Computed values

Within PBEsol ΔSCF on r2SCAN+rVV10 geometries, an F atom (bonded to 2 Hf of the surface; F-surface Hf 2.11 to 2.14 Å) of the adsorbed product of the step WF5* → WF4* + F* (earlier: WF6 dissociates at its bond to F) on bare, unpassivated (1̄11) surface of the monoclinic polymorph of HfO₂ (surface coverage 0.76 nm⁻²) (remark: not checked against measurements; the product may have lower forms) is found to have a ΔBE(F 1s) vs. F bonded to W in WF₆(g) of -2.91 eV.